Computed values

We ran harmonic transition-state theory on rev-vdW-DF2 on the reaction TiHCl3* + H* → TiCl3* + H2* on Al-terminated γ-TiAl(110) (remark: this method missed its lab check on barriers; the saddle is only one stage's, and another may be higher; DFT didn't follow the whole path) and found that its common logarithm of the rate constant of the forward reaction in s⁻¹ per site, at 200 °C and unit coverages is -1.9, its common logarithm of the rate constant of the forward reaction in s⁻¹ per site, at 300 °C and unit coverages is 0.8, its common logarithm of the rate constant of the forward reaction in s⁻¹ per site, at 400 °C and unit coverages is 2.7 and its log10 of the reverse rate coefficient in s⁻¹ per surface site at 300 °C, for unit coverages of the reacting species is 6.1. When the reactant complex of the gas-phase ligand exchange Ni(CH2CHCH2)Cp + AlCl3 → NiCpCl + Al(CH2CHCH2)Cl2 (singlet) is calculated with PBE0-D3(BJ)//ωB97X-D3(BJ) (remark: not checked against measurements; spin-contaminated), the ΔH(298 K) relative to separated reactants is -66.8 kJ mol⁻¹. We ran DD-RSH-CAM on Be_B in monoclinic Al₇BN₈ in Cm, No. 8 (ordered alloy) and found that its closest beryllium–nitrogen distance, charge state +1 is 1.63 Å, its displacement of Be from the lattice site in charge state +1 is 0.35 Å, its closest beryllium–nitrogen distance, charge state 0 is 1.70 Å, its displacement of Be from the lattice site in charge state 0 is 0.46 Å, its closest beryllium–nitrogen distance, charge state -1 is 1.79 Å and its displacement of Be from the lattice site in charge state -1 is 0.01 Å. When scission of C₂H₄* into CH₂CH* and H* on the (011) face of PtSi terminated by Si (axes b < a < c) is calculated with rev-vdW-DF2 (remark: not checked against measurements), the reaction energy relative to isolated adsorbed species, without coadsorbate interactions is 0.42 eV. When the gas-phase reaction Al(allyl)3 → Al(allyl)2 + allyl is calculated with r2SCAN-D4//PBE0-D3(BJ) (remark: not checked against measurements), the ΔH_diss(298 K) of the bond is 228.7 kJ mol⁻¹. We ran binary-encounter-Bethe (BEB) theory on Hartree-Fock orbitals with an ωB97M-V threshold on gaseous GeMe3(NMe2) (name: (dimethylamino)trimethylgermane) (remark: not checked against measurements) and found that its electron-impact TICS at 50 eV is 19.0 Å², its electron-impact TICS at 70 eV is 20.0 Å², its electron-impact TICS at 100 eV is 19.4 Å², its electron-impact TICS at 200 eV is 15.2 Å², its electron-impact TICS at 500 eV is 8.82 Å² and its electron-impact TICS at 1000 eV is 5.32 Å². We ran r2SCAN+rVV10 on the reaction Si-CH3 + HF → Si-F + CH4 of one molecule with one Si-CH3 bond in OSG network (SiCOH) of composition Si₂₂C₂₂O₃₃H₆₆ with as many CH3 groups as silicon atoms (for one representative 1.84 Å Si–C bond, attacked Si coordinated by 3 O and 1 C, leaving C by 3 H and 1 Si, at 110°, 111° and 112° to the breaking bond) (remark: this method missed its lab check on reaction energies; the glass is a bond-switching model) and found that its Gibbs energy of reaction Δ_rG (25 °C, by-product as a free gas, all partial pressures 1 bar) is -1.59 eV, its Gibbs energy of reaction Δ_rG (400 °C, by-product as a free gas, all partial pressures 1 bar) is -1.56 eV and its Gibbs energy of reaction Δ_rG (900 °C, by-product as a free gas, all partial pressures 1 bar) is -1.48 eV. When the Br–vacancy complex in cubic iridium (Ir) in Fm-3m, No. 225 (relative to the vacancy-free host, Br adjacent to 12 Ir, HBr as Br source and H₂ as by-product) is calculated with PBEsol on rescaled r2SCAN geometries (remark: not checked against measurements), the energy of solution ΔE_sol (ZPE not included) is 4.80 eV and the heat of solution with the ZPE correction calculated in r2SCAN is 4.78 eV. When hexagonal CaCd₂ in P6₃/mmc, No. 194 (crystal structure from r2SCAN) is calculated with r2SCAN + Boltzmann transport with a constant mean free path (remark: not checked against measurements), the orbital magnetoresistance with the field perpendicular to the current (three-axis average, field × mean free path = 100 T nm) is 4.4 %, the orbital magnetoresistance with the field perpendicular to the current (three-axis average, field × mean free path = 1000 T nm) is 81 %, the longitudinal orbital magnetoresistance Δρ/ρ at Bℓ = 100 T nm, averaged over three axes is 1.8 % and the longitudinal orbital magnetoresistance Δρ/ρ at Bℓ = 1000 T nm, averaged over three axes is 22 %. We ran PBEsol on r2SCAN geometries on an extra Mo atom in amorphous SiOCN with 11% H (charge +1, mean over cells) (remark: not checked against measurements; the glass is a bond-switching model; an electronic state is unsure; a lower path may be missing) and found that its E_m for migration 10 Å away from the lowest-energy site is 1.92 eV. We ran r2SCAN+rVV10 on the polar Pca2₁ phase of ZrO₂ with 6.25 cat.% Ge (ε_biax = -1%, (111) film, one Zr₃₀Ge₂O₆₄ SQS, monodomain, axes: 1 long, 3 along P (P = 0 in fluorite)) (remark: not checked against measurements) and found that its piezoelectric constant e33 is -2.25 C/m2, its piezoelectric constant e31 is -2.23 C/m2, its piezoelectric constant e32 is -2.44 C/m2, its piezoelectric constant e15 is -0.36 C/m2 and its piezoelectric constant e24 is 0.99 C/m2. We ran scalar-relativistic r2SCAN on the Ca + Y system (two neutral atoms in free space) (lowest electronic state obtained, classical binary collision, repulsive part of the potential only, calcium on yttrium at rest, incident energy in the lab frame) (remark: not checked against measurements) and found that its S_n at 145 eV is 268 eV Å², its S_n at 435 eV is 474 eV Å², its S_n at 1451 eV is 793 eV Å² and its S_n at 4352 eV is 1140 eV Å². We ran r2SCAN+rVV10 on antipolar orthorhombic (Pbca) HfO2 with Ca on 6.25% of the cation sites and Mo on 6.25% of the cation sites (stress-free, one quasi-random Hf28Ca2Mo2O64 cell) and found that its effective coordination number around Ca is 6.8, its average bond distance of Ca to its bonded neighbors is 2.295 Å, its effective coordination number around Hf is 6.7, its average bond distance of Hf to its bonded neighbors is 2.130 Å, its effective coordination number around Mo is 6.5 and its average bond distance of Mo to its bonded neighbors is 1.977 Å. We ran ωB97X-D3(BJ) on the transition state for the gas-phase ligand-exchange reaction MoOCl₄ + SiH(CH₃)₃ → MoH(O)Cl₃ + SiCl(CH₃)₃ (singlet reaction channel) and found that its Si-Cl distance (forming bond) is 2.62 Å and its BO_Mayer(Si–Cl) of the forming bond is 0.37. We ran r²SCAN on Pca2₁ HfO₂ with 18.8% In on cation sites, compensated by vacancies on 4.69% of O sites (at zero stress, one Hf₂₆In₆O₆₁ SQS realization, spatially uniform switching, roles of polar and spacer layers exchanged) (remark: not checked against measurements) and found that its energy barrier to polarisation reversal, ΔE_b is 49.0 meV per formula unit, its energy of the polarization-reversed state with respect to the starting state, for a fixed dopant arrangement is 38.0 meV per formula unit and its P_s along c (ΔP/2) is 41.1 μC/cm2. When Oᵢ in cubic tungsten (W) in Pm-3n, No. 223 (p(H₂O) = p(H₂) = 1 bar, assuming no compound formation) is calculated with RPBE on rescaled r2SCAN geometries (remark: the same calculation in r2SCAN missed its lab check on heats of solution), the log10 of the oxygen solubility (atoms per host atom) at 100 °C is -33.6, the log10 of the oxygen solubility (atoms per host atom) at 400 °C is -19.7 and the log10 of the oxygen solubility (atoms per host atom) at 800 °C is -13.1. We ran TASK on O vacancy with added N near the amorphous Al₂O₃/amorphous InGa₃Zn₂O₈ interface (distance from interface 1 into the amorphous InGa₃Zn₂O₈: 0.3 Å) (remark: one site in one model; a metastable level in HSE06; the glass itself may hold the carrier; the same calculation in HSE06 missed its lab check) and found that its thermodynamic charge-state transition energy (+1/0) measured from the valence band top of amorphous InGa₃Zn₂O₈ is 0.39 eV. We ran HSE06 on r2SCAN geometries on an In atom (with a share of the trapped electrons; neighbours O at 2.08, 2.16 and 2.18 Å; nearest metal Ga at 2.69 Å; 3.93 Å from the defect) at interstitial H (charge -1; as a hydroxyl; nearest metals In at 2.4 Å, In at 2.5 Å, In at 2.9 Å, Ga at 2.9 Å and Ga at 3.3 Å) in amorphous In-Ga-Zn oxide (In:Ga:Zn = 3:1:1) (remark: such values missed their lab check, which had only other elements; a learned potential made the glass; metals trap two of the electrons, and in HSE06 such forms are almost never as stable as charge +1) and found that its quadrupole coupling constant C_Q of ¹¹⁵In is -304 MHz and its η (EFG) is 0.73. When gaseous Mg(vinyl)Cl is calculated with PBE0-D3(BJ), the distance from the central Mg to the ligand C atom is 2.055 Å, the distance from the central Mg to the ligand Cl atom is 2.188 Å, the IAO charge on the central Mg is 1.49 e and the QTAIM atomic charge q(Mg) at the central atom is 1.63 e. We ran r2SCAN on r2SCAN+rVV10 geometries on a surface Si atom (bonded to C and 3 Si; 1.9 Å below the surface's top heavy atom; one of 9 alike) of Si(111), with one CH3 on each top Si atom and found that its Q_Bader of Si (ground state) is 0.80 e and its Bader charge on core-ionised Si, counting the hole's positive charge is -0.75 e. When an inhibitor layer of aniline (bound by aniline → C6H6N* + H*, opening a bond of the surface) on a-SiO₂ surface terminated by 4.1 Si-CH₃ nm⁻² (1.45 nm² periodic slab model) is calculated with optB88-vdW//r2SCAN+rVV10 (remark: r2SCAN+rVV10 missed its lab check on layers' densities and losses; one patch of a glass that a learned potential made; sensitive to the site; the slab may have a lower form; this layer may not form), the saturation density of molecules, until sites are exhausted or further molecules bind over 1.2 eV more weakly than the first is 2.8 molecules per nm². When solid Sc(C5Me5)(C4H14NSi2)2 (C4H14NSi2 has SMILES C[SiH](C)[N-][SiH](C)C) (molecular crystal, space group P-1, 2 formula units per primitive cell, an ordered model of a disordered crystal) is calculated with rev-vdW-DF2 (remark: this method missed its lab check on differences between like compounds; this functional's sublimation energies depend on the pseudopotentials), the static energy of sublimation ΔE_sub, phonons and molecular vibrations excluded is 135.6 kJ mol⁻¹, the ΔH_sub(298 K) estimated as ΔE_static − 2RT is 130.7 kJ mol⁻¹, the energy required to separate the crystal into isolated molecules frozen at their crystal geometry is 141.3 kJ mol⁻¹ and the intramolecular energy change on going from the crystal conformation to the relaxed gas-phase conformation is -5.7 kJ mol⁻¹. When a bilayer of α-In2Se3-type Ga2S3 (fourfold side down) sliding from AbBcA BcCaB to AbBcA CaAbC stacking (bottom-up stacking notation, uppercase anions) is calculated with LDA (remark: not checked against measurements; the LDA lacks long-range dispersion), the interlayer binding energy (in AbBcA BcCaB stacking) is 9.08 meV/Å². We ran scalar-relativistic Hartree-Fock on the B + Zn system (two neutral atoms in free space) (lowest state found, E(AB) − E(A) − E(B)) (remark: not checked against measurements) and found that its interaction energy at a separation of 0.1 Å is 10547.1 eV, its interaction energy at a separation of 0.125 Å is 7329.6 eV, its interaction energy at a separation of 0.15 Å is 5314.2 eV, its interaction energy at a separation of 0.2 Å is 3017.6 eV, its interaction energy at a separation of 0.25 Å is 1855.4 eV and its interaction energy at a separation of 0.3 Å is 1221.8 eV. When H on Se's site in 2H-WSe2 in P63/mmc is calculated with HSE06 (remark: this method missed its lab check), the (0/1+) defect level above the top of the valence band is 0.40 eV, the (0/1+) defect level below the bottom of the conduction band is 1.11 eV, the (1−/0) defect level above the top of the valence band is 1.04 eV and the (1−/0) defect level below the bottom of the conduction band is 0.48 eV. We ran HSE06 ΔSCF on r2SCAN+rVV10 geometries on a surface N atom (bonded to 3 Al, and to Al of the adsorbate; 1.7 Å below the adsorbate-free surface's top heavy atom) beside the adsorbed product of the step N-AlMeCl* + NH3 → N-AlCl(NH2)* + CH4 (earlier: AlMe2Cl monomer binds at N-H and loses Me as CH4) on AlN(10-10) fully covered with Al-NH₂ and N-H groups (one NH₂ per top Al, one H per top N) (at a coverage of 1.08/nm²) (remark: its lab check passed, but had no case like this; the product may have lower forms) and found that its N 1s XPS binding energy referred to the vacuum level of the surface before adsorption and calibrated to a single measured peak is 401.17 eV and its N 1s relative binding energy (substrate line set to zero) is 0.23 eV. We ran r²SCAN on Cu_C in tetragonal Ti₂CN in I4₁/amd, No. 141 (ordered alloy) and found that its QTAIM atomic charge q(Cu) is -0.94 e, its μ(Cu) is 0.0 μB, its relaxation volume ΔV_rel is 8.5 Å³ and its nearest Cu–Ti separation is 2.30 Å. When the gas-phase electron-impact dissociative ionization e + HNO → NO⁺ + H + 2e is calculated with ωB97M-V//ωB97X-D3(BJ) (remark: not checked against measurements), the minimum energy thermochemically required for the reaction at 0 K is 11.33 eV. When an isolated ZnO(10-10) slab of 6 cation planes built from the P6_3mc wurtzite phase (2×1 supercell, 3 H₂O adsorbed on each surface per 34 Å² cell) is calculated with r2SCAN+rVV10 (remark: not checked against measurements), the E − E(bulk P63mc wurtzite + free H₂O) at 0 K is -87.0 meV per cation. We ran harmonic transition-state theory on r2SCAN+rVV10//rev-vdW-DF2 on the reaction Co(CH3)Cl* → CoCl* + CH3* on Al/Co-terminated CoAl(110) (remark: the same calculation in rev-vdW-DF2 missed its lab check on barriers; the energy of spin polarization is rev-vdW-DF2's; may be too high, as its change with spin is borrowed; the slab's lower magnetic state isn't used) and found that its lg(k_fwd/s⁻¹) at 200 °C is 10.2, its lg(k_fwd/s⁻¹) at 300 °C is 10.8 and its lg(k_fwd/s⁻¹) at 400 °C is 11.3. When zinc blende GaN with Mg on 4.17% of the cation sites and O on 4.17% of the anion sites (stress-free, one quasi-random Ga46Mg2N46O2 cell) is calculated with PBEsol (remark: not checked against measurements), the energy difference from the wurtzite phase, E − E_wurtzite is 14.2 meV per formula unit. We ran r2SCAN+rVV10 with PBEsol's Born charges and ε∞ on Sr-site-substituted SrTiO₃ in the perovskite structure (3 Ba per 4 f.u.) (lowest arrangement found, (110) film at -2% biaxial strain, space group Pmm2, pseudocubic axes a ≤ b, single domain at 0 K and fixed strain) (remark: this method missed its lab check; for one orientation of the dopants; the cell is polar, so this may be a frozen ferroelectric's response; omits the quantum motion that keeps real SrTiO3 non-polar) and found that its ΔD/(ε_0 ΔE) normal to the film between E = ±1 MV/cm is 48.6, its polarisation response to a 1 MV/cm field normal to the film, in the less polarisable sense is 3.65 μC/cm2 and its capacitive energy density at 1 MV/cm (E ⊥ film plane, stiffer bias direction) is 1.74 J/cm³.